First-principles data

Calculations on an In atom (bonded to 6 O; 3.55 Å from the defect) at an O vacancy holding one H (charge -1; as H on metal; the missing O was bonded to 2 In, 1 Ga and 1 Zn; nearest metals Zn at 1.9 Å, Ga at 2.0 Å, In at 2.1 Å, In at 2.4 Å and Ga at 3.4 Å) in amorphous InGaZnO_x (In/Ga/Zn molar ratio 3/1/2) with DFT-r2SCAN (remark: such values missed their lab check, which had only other elements; a learned potential made the glass; it may ionize in a larger cell; metals trap two of the electrons, and in HSE06 such forms are almost never as stable as charge +1) yield a ¹¹⁵In quadrupolar coupling constant C_Q of 195 MHz and an EFG asymmetry parameter η of 0.06. With HSE06 ΔSCF on r2SCAN+rVV10 geometries, we obtain for an F atom (bonded to P; accepting 2 H bonds from O; one of 4 alike) of intact adsorbed PF5 on α-Al$_{2}$O$_{3}$ (0001) (hydroxylated, bridging OH: 15.3 nm⁻²) (coverage 0.73 × 10¹⁴ cm⁻²) (remark: its lab check passed, but had no case like this; at best metastable, as a reacted form is lower; a bond of the surface opens) a BE(F 1s) relative to E$_{vac}$ of the surface prior to adsorption (single-line experimental calibration) of 690.80 eV. Calculations on Na on Si's site in beta-Si3N4 (P63/m) (charge -3, no free-carrier scattering, 1e20 defects/cm³) with HSE06 (partly with r2SCAN force constants) + T-matrix and Boltzmann transport (remark: the same calculation in r2SCAN missed its lab check on dopants that give free carriers; the defect's scattering is probably a little low; this method makes the pure crystal's conductivity far too high) yield an average phonon-defect relaxation rate 1/τ at 2 THz, force-constant change only of 4.3 ns⁻¹, an average phonon-defect relaxation rate 1/τ at 3 THz, force-constant change only of 85 ns⁻¹, an average phonon-defect relaxation rate 1/τ at 4 THz, force-constant change only of 230 ns⁻¹, an average phonon-defect relaxation rate 1/τ at 6 THz, force-constant change only of 290 ns⁻¹, an average phonon-defect relaxation rate 1/τ at 8 THz, force-constant change only of 220 ns⁻¹ and an average phonon-defect relaxation rate 1/τ at 12 THz, force-constant change only of 180 ns⁻¹. With transition-state theory on ωB97M-V//PBE0-D3(BJ), we obtain for the gas-phase reaction PH2(NiPr2) → PH2(NHiPr) + propene (remark: not checked against measurements) a log10 k$_{uni}$ (s⁻¹) in the high-pressure limit at 200 °C of -18.1, a log10 k$_{uni}$ (s⁻¹) in the high-pressure limit at 300 °C of -12.5 and a log10 k$_{uni}$ (s⁻¹) in the high-pressure limit at 400 °C of -8.6. Calculations on the reaction Si-C + NH3 → Si-NH2 + H-C of one molecule with one Si-C bond in hydrogenated amorphous silicon carbonitride (SiCN:H) with 21% H (modelled as Si46N32C26H28) (at one 1.9 Å bond picked as typical, with the attacked Si bonded to 2 N and 2 C, and the leaving C to 2 H and 2 Si at angles of 107°, 110° and 112° to the bond) with PBE0-D3(BJ) on r2SCAN+rVV10 geometries (remark: not checked against measurements; the glass is a bond-switching model; other bonds change too; this glass's gap and easiest reactions may be those of defects) yield an energy of the pre-reaction complex relative to the gas-phase molecule and the bare glass of 1.58 eV. Calculations on a Ga atom (bonded to 4 O; 2.84 Å from the defect) at interstitial H (charge +1; as a hydroxyl; nearest metals Zn at 2.3 Å, Zn at 2.6 Å, In at 2.6 Å, In at 2.6 Å and Ga at 2.8 Å) in amorphous InGaZnO_x (In/Ga/Zn molar ratio 5/1/3) with DFT-r2SCAN (remark: such values missed their lab check; a learned potential made the glass; the sign means little, as η is near 1) yield a NQCC C_Q for Ga-71 of 19.3 MHz and an EFG asymmetry parameter η of 1. Calculations on adsorbed AlH$_{3}$Br on the Al-terminated γ-TiAl(110) surface with rev-vdW-DF2 (remark: this method missed its lab check; a bond is so stretched that an adsorbate may be little more than its pieces; some starts fell apart, so it may be short-lived) yield a formation energy referenced to solid Al and gas-phase HBr and H$_{2}$ of -2.61 eV. Calculations on the reaction SbH3(g) → SbH2* + H* (dissociative adsorption; SbH2 goes to the Ge atom and H to the Si atom) at neighbouring atoms of two dimers in one row (bare Si and bare Ge) on clean Si(001)-(2×1) (surface supercell of 2.36 nm²) with rev-vdW-DF2//r2SCAN+rVV10 (remark: not checked against measurements) yield a reaction energy relative to the separated reactants of -1.77 eV. With DFT-PBEsol, we obtain for wurtzite GaN with Sc on 33.3% of the cation sites (stress-free, one quasi-random Ga32Sc16N48 cell, lowest unconstrained path found for polarization reversal in 48 formula units) (remark: not checked against measurements) an energy barrier for polarization reversal of 82.1 meV per formula unit. Calculations on an ordered monolayer of the thiol C11H24OS (R-SH → RS* + ½ H2, R = 11-hydroxyundecyl) on bare (100)-oriented TiN surface (coverage 3.74 molecules nm⁻², 1 per surface cell) with optB88-vdW on rev-vdW-DF2 geometries (remark: this kind of calculation missed its lab check; such changes were mostly too negative; noisy by about 0.05 eV) yield a work function difference (coated minus uncoated) of 0.85 eV. With DFT-HSE06, we obtain for strontium-doped wurtzite ZnO (25% of cation sites) (stress-free, Zn$_{36}$Sr$_{12}$O$_{48}$ SQS supercell, one configuration) (remark: the same calculation in r2SCAN+rVV10 missed its lab check) an optical dielectric constant normal to the c-axis of 3.59 and an ε$_{∞}$ parallel to c of 3.61. With ωB97M-V/SMD//B3LYP-D4, we obtain for the aqueous cleavage of the Si-O bond of Si(CH2SiH3)(OH)2-OSiH3 (a cluster model of a low-k film or a silane's monolayer) by HF2⁻ (associative pathway, 3 additional explicit waters, etchant concentration 1 mol/L) (remark: this method missed its lab check) a ΔE$_{el}$(separated reactants → reactant complex) of -55.6 kJ/mol, an E$_{el}$(TS1) − E$_{el}$(separated reactants) for Si–F bond formation with H transfer of -2.1 kJ/mol, a ΔE$_{elec}$ of the first intermediate (adduct) vs. separated reactants of -42.3 kJ/mol, an electronic energy of the second saddle point (3 H transferred) relative to the separated-reactant asymptote of 18.5 kJ/mol, an INT2 (adduct) electronic energy relative to infinitely separated reactants of -37.2 kJ/mol and a ΔE‡_elec (separated reactants → TS3, Si–O bond rupture with H transfer) of -14.5 kJ/mol. With RPBE ΔSCF on r2SCAN+rVV10 geometries, we obtain for a surface Ru atom (bonded to O and 9 Ru, and to Cl of the adsorbate; 1.1 Å below the adsorbate-free surface's top heavy atom; one of 5 alike) beside reacted Cl2 (split into 2 × Cl (on Ru)) on Ru(0001), with a quarter layer of O in hcp hollows (2×2) (coverage 0.99 per nm²) (remark: other products may be lower) a Ru 3d5/2 binding energy (referenced to the Fermi level, calibrated to one measured line) of 280.21 eV and a Ru 3d5/2 core-level shift with respect to the substrate line of 0.21 eV. With PBEsol ΔSCF on r2SCAN geometries, we obtain for B on Ga's site next to a vacancy of As in zinc-blende GaAs (F-43m) (charge +1, atom: Ga with 3 As at 2.50 to 2.62 Å and 1 Ga at 2.90 Å, 2.0 Å from the defect) (remark: such values missed their lab check, which had only other elements; one k-point can split like atoms by about 0.3 eV) a Ga 2p core-electron binding energy shift (ΔCEBE) relative to the pristine lattice of -0.02 eV. With harmonic transition-state theory on r2SCAN+rVV10//rev-vdW-DF2, we obtain for the reaction TaI4* → TaI3* + I* on Si-terminated TaSi2(10-12) (remark: the same calculation in rev-vdW-DF2 missed its lab check on barriers; the surface itself rearranges) a log10 of the reverse rate constant in s⁻¹ at 300 °C, per site at unit coverages of 6.4. Calculations on a Cl atom (bonded to Mo) of intact adsorbed MoCl5 on uncovered (0001) face of cobalt (coverage 1.19 × 10¹⁴ cm⁻²) with r2SCAN on r2SCAN+rVV10 geometries (remark: at best metastable, as a reacted form is lower) yield a ground-state partial charge on Cl from Bader analysis of -0.52 e. With DD-RSH-CAM, we obtain for F$_{\mathrm{i}}$ in B-tantalum pentoxide a closest fluorine–tantalum distance, charge state -1 of 2.03 Å. Calculations on La$_{2}$B$_{3}$Cl (P-6m2, No. 187) (DFT-r2SCAN optimised crystal structure) with DFT-HSE06 yield an average Fermi velocity of 3.14 ×10⁵ m/s. With DFT-r2SCAN, we obtain for interstitial H in amorphous Ga-Zn oxide (Ga:Zn = 2:1) (168-atom sample no. 6, Fermi level at the conduction band minimum, against ½H2) (remark: a learned potential made the glass; not checked against measurements) a ΔE$_{f}$ of the most stable configuration among the sites, q = +1 of -0.49 eV and a formation energy of the charge -1 defect at its most stable site, with only hydrides counted in the -1 state of 0.68 eV. Calculations on interstitially incorporated Zn in amorphous TaC (initial guess: largest voids, structure relaxed, mean across sites) with DFT-r2SCAN (remark: this method missed its lab check; a learned potential made the glass; the glass settled further at some sites; other atoms move most in some hops; single hops understate the barrier to diffusion) yield a single-hop diffusion barrier, easiest hop of 1.63 eV and an E$_{sol}$ at the saddle point of the easiest hop, referenced to bulk Zn of 1.92 eV. Calculations on F on C's site next to a vacancy of Si in 4H-SiC (P63mc) (on the hexagonal site of Si and the quasi-cubic site of C, net spin 1 μB at charge -2 and 0 μB at charge -3, in a metastable form at charge -3) with DFT-r2SCAN (remark: such energies were too low in their lab check) yield a vertical defect-to-conduction-band transition energy, initial charge -3 of 0.42 eV and a classical (Franck-Condon) emission energy for radiative hole capture at charge -3 of 2.18 eV. Calculations on gaseous AlCl(OH) (name: chloro(hydroxo)aluminium) with binary-encounter-Bethe (BEB) theory on Hartree-Fock orbitals with an ωB97M-V threshold (remark: not checked against measurements) yield a peak electron-impact TICS of 7.74 Å² and an electron energy at which the ionization cross section peaks of 70 eV. Calculations on a slab model of the orthorhombic Pca21 HfO$_{2}$ (001) surface (free-standing, 6 cation layers) (polar c axis, 1×2 cell, 2 OH⁻ on the P+ face and 2 H⁺ on the P− face, 2 Sm_Hf + 1 V_O per 52 Å² cell, Sm in the outermost cation layer of the P− face) with r2SCAN+rVV10 (remark: not checked against measurements; sensitive to the arrangement of H) yield a change in vacuum-level discontinuity on dopant incorporation (surface with positive polarization charge minus surface with negative polarization charge) of 0.26 eV. Calculations on the gas-phase reaction Zr(MeCp)(NMe2)3 → Zr(MeCp)H(NMe2)2 + MeN=CH2 with transition-state theory on PBE0-D3(BJ) (remark: not checked against measurements) yield a log10 k$_{uni}$ (s⁻¹) in the high-pressure limit at 200 °C of -9.3, a log10 k$_{uni}$ (s⁻¹) in the high-pressure limit at 300 °C of -5.5 and a log10 k$_{uni}$ (s⁻¹) in the high-pressure limit at 400 °C of -2.8. Calculations on HBr adsorbed on amorphous HfO2 with 6.7 F per nm² (coverage 0.84 per nm², intact) with r2SCAN+rVV10 (remark: one small patch, and a learned potential made the glass; the surface is metastable, as it has a lower form; at best metastable, as a reacted form is lower in r2SCAN+rVV10; a bond of the surface opens) yield a Bader net charge on the adsorbed molecule or its fragments of 0.03 e and a ΔE$_{vac}$ on adsorption of 0.16 eV. Calculations on one NH3 molecule in amorphous SiO$_{2}$ (densified) (in the ring of 11 Si and 11 O forming one cell's limiting constriction, whose centre lies 2.13 Å from the nearest atom of the undistorted network, shortest contact 1.93 Å for H···O) with r2SCAN+rVV10 (remark: not checked against measurements; the glass is a bond-switching model; a lower path may be missing) yield a percolation barrier for permeation through the glass, measured from the free gas of 0.68 eV, a bottleneck energy of the easiest diffusion path through the glass, relative to the most stable site of 1.29 eV and a zero-point contribution to the permeation barrier of 0.13 eV. With DFT-PBEsol, we obtain for Pt diffusion in the Σ9 symmetric tilt grain boundary of fcc Cu with (221) boundary plane and [1-10] tilt axis (remark: the same calculation in r2SCAN missed its lab check) an energy difference between substitutional Pt and the most stable state of Pt there of 0.00 eV, a ΔE(Pt_Cu–V_Cu) vs. the lowest-energy Pt configuration there of 0.47 eV and an energy of interstitial or interstitialcy Pt above the most favourable Pt configuration there of 0.97 eV. Calculations on the V$_{\mathrm{N}}$–P$_{\mathrm{N}}$ complex in gallium nitride (GaN) (charge 0, spin 1/2, about Cs symmetry, nucleus: Ga with 4 N at 1.93 to 1.94 Å, 6.19 Å from the atom with the most spin) with DFT-HSE06 (remark: the isotropic part lacks core polarization) yield an A$_{iso}$(⁶⁹Ga) of 58.0 MHz and an axial hyperfine coupling constant b of ⁶⁹Ga (with A∥ = a + 2b) of 4.85 MHz. With B2GP-PLYP-D3(BJ)//ωB97X-D3(BJ), we obtain for the SSF + F⁻ channel of DEA to gaseous S$_{2}$F$_{2}$ (parent molecule: disulfur difluoride) (remark: not checked against measurements) a 0 K thermochemical threshold energy of -0.32 eV. With ωB97M-V//ωB97X-D3(BJ), we obtain for gaseous Ga(vinyl) (name: vinylgallium) a spin multiplicity of the ground state of 1. With scalar-relativistic ωB97M-V, we obtain for an isolated pair of neutral Pd and Ba atoms (lowest electronic state found, spin-unrestricted) (remark: unlike r2SCAN's) a number of spin-up minus spin-down electrons with the atoms 0.7 Å apart of 4. With PBEsol + defect scattering theory, we obtain for C$_{\mathrm{Au}}$ in purple plague (AuAl$_{2}$) (Fm-3m, No. 225) (remark: not checked against measurements; spin-orbit coupling would change it; another form has nearly the same energy) a residual resistivity increase per at.% of defects, dilute limit of 12.5 μΩ cm per at.%.